Q: What does DFT-HSE06 give for tantalum at the zirconium position neighboring calcium at the zirconium position (TaZr–CaZr) in monoclinic zirconia (#14) (charge 0, spin 1/2, about C1 symmetry, nucleus: Zr with 7 O at 2.07 to 2.22 Å, 2.22 Å from the atom with the most spin) (remark: this charge is never the stable one)?
A: The ⁹¹Zr quadrupole coupling constant CQ is -29.8 MHz, the EFG asymmetry parameter η is 0.43, the spin density integrated over the atom's Voronoi cell is -0.014 electrons, the site-projected net spin of s character (PAW sphere) is -0.003 electrons, the PAW-sphere p spin population of the atom is -0.001 electrons and the d-projected spin magnetization within the atom's PAW sphere is -0.010 electrons.